Simulation summary

Compound  Space group  System  Method  Remark  Result  measured
Al/Rh-terminated RhAl(110) with adsorbed CH3CH2CH3  -  -  rev-vdW-DF2  -  zero-point energy change on adsorption -0.02 eV; net Bader charge on the adsorbate -0.01 e; work function change on adsorption (one adsorbate per 1.01 nm²) -0.38 eV; highest harmonic wavenumber of the adsorbate 2995 cm-1  -
the reaction Ni(CH2CHCH2)2(g) + 2/3 Si3H8(g) → NiSi2(s) + 2 CH3CHCH2(g) + 5/3 H2(g)  -  -  CCSD(T) with measured sublimation enthalpies and rev-vdW-DF2's formation energy of the solid  -  reaction enthalpy at 298 K -3.19 eV  -
α-quartz SiO2  P3221  B on Si's site next to a vacancy of O, net spin 0 μB at charge +1 and 1 μB at charge 0, in a metastable form at charge 0  HISS  other motions may carry the capture; one vibration describes it poorly; from an extrapolated curve; such barriers missed their lab check, and real ones can be far lower  Marcus capture barrier (hole capture at charge 0) 0.41 eV  -
the reaction Zn(C2H5)F* → Zn(C2H5)* + F* on Mo(110)  -  -  optB88-vdW//rev-vdW-DF2  this method puts whole depositions too far uphill  reaction energy (each species adsorbed separately) -0.48 eV  -
transition state for diffusion of O into the Si-terminated C54-TiSi2(111) surface  -  axes a < b < c, the most weakly bound atom of an adsorbed layer of 4.4 O atoms/nm² (3 per cell), with the others left on the surface, between its most stable site on the surface and that up to 2.15 Å deep  rev-vdW-DF2  the clean surface is partly reconstructed  largest displacement of a host atom (in the cell, from all its O atoms together) 1.00 Å; strain energy of the host lattice (in the cell, from all its O atoms together) 2.07 eV  -
tetragonal WSi2  I4/mmm  -  r2SCAN+rVV10//rev-vdW-DF2 in VASP  -  formation energy -0.3 eV per atom  formation enthalpy = -91.8 kJ/mol
amorphous In-Ga-Zn oxide (In:Ga:Zn = 5:1:6)  -  Zn atom (bonded to 4 O at 1.96 to 2.06 Å), defect-free, quenched sample 3  r2SCAN  such values missed their lab check; a learned potential made the glass  quadrupole coupling C_Q of ⁶⁷Zn 13.7 MHz; field-gradient asymmetry η 0.39  -
CH3 adsorbed on Al/Ni-terminated NiAl(110) precovered with 8.5 CH3 per nm²  -  0.94 nm² cell  rev-vdW-DF2  -  shortest bond from adsorbate C to surface Al 2.04 Å; longest C-H bond length within the adsorbate 1.10 Å  -
the 180° domain wall on (010) in polar orthorhombic (Pca21) ZrO2  -  with the tetragonal pattern kept and the polar layers shifted by half a cell  r2SCAN  not checked against measurements  wall energy 256.5 mJ/m²; barrier for the whole wall to move one step (with oxygen staying in its cation tetrahedron) 51.0 mJ/m²; change in polarization across the wall (with oxygen staying in its cation tetrahedron) 103.1 μC/cm²  -
hydroxylated w-ZnO(0001) with a bridging OH coverage of 5.6 nm⁻²  -  surface O atom (bonded to 3 Zn, and to Ga of the adsorbate; level with the adsorbate-free surface's top heavy atom) beside the adsorbed product of the step O-H* + GaEt3 → O-GaEt2* + C2H6, surface coverage 0.92 nm⁻²  r2SCAN ΔSCF on r2SCAN+rVV10 geometries  its lab check passed, but had no case like this; the slab has an unscreened polarization field; the product may have lower forms  final-state (screening) part of the O 1s shift (relative to the substrate's own line) 0.02 eV  -
wurtzite GaN with Ca on 16.7% of the cation sites and Ti on 16.7% of the cation sites  -  (0001) film at -2% biaxial strain, one quasi-random Ga32Ca8Ti8N48 cell, single domain  r2SCAN+rVV10  not checked against measurements  elastic constant C11 277 GPa; elastic constant C12 143 GPa; elastic constant C13 119 GPa; elastic constant C33 277 GPa; elastic constant C44 59 GPa  -
the gas-phase reaction Pb(OtBu)4 → Pb(OH)(OtBu)3 + Me2C=CH2  -  -  ωB97M(2)//ωB97M-V  not checked against measurements  activation enthalpy at 298 K (one step) 232.5 kJ/mol  -
*SiH3SiH2 → *SiH3 + *SiH2 on the Si-terminated (110) facet of Mo3Si  -  -  harmonic transition-state theory on r2SCAN+rVV10//rev-vdW-DF2  the same calculation in rev-vdW-DF2 missed its lab check on barriers; an adsorbate has partly split  log10 of the forward rate constant in s⁻¹ (200 °C) 8.6; log10 of the forward rate constant in s⁻¹ (300 °C) 9.4; log10 of the forward rate constant in s⁻¹ (400 °C) 9.9  -
Sc-substituted wurtzite AlN (33.3% of all cation sites) with neighboring c-plane cation layers filled one by one  -  Al32Sc16N48 cell at its equilibrium lattice parameters  LDA  -  longitudinal sound speed along c at open circuit 9.12 km/s  -
calcium- and hafnium-codoped wurtzite AlN, with 16.7% and 16.7% of cation sites occupied, respectively  -  (0001) film, -2% epitaxial strain, one Al32Ca8Hf8N48 SQS supercell  PBEsol  the same calculation in r2SCAN+rVV10 missed its lab check  electromechanical coupling kt² 6.4 %  -
tetragonal P42/nmc ZrO2 with Ni substituting 9.38% of the cation sites and charge-compensating vacancies on 4.69% of the O sites  -  relaxed lattice parameters and positions (zero stress), one Zr29Ni3O61 SQS, no configurational averaging  HSE06  the same calculation in r2SCAN+rVV10 missed its lab check; the tetragonal cell is distorted, and is tetragonal only on average  mean static permittivity (at fixed strain) 35.0; lowest principal static permittivity (at fixed strain) 25.6; middle principal static permittivity (at fixed strain) 32.9; highest principal static permittivity (at fixed strain) 46.4  -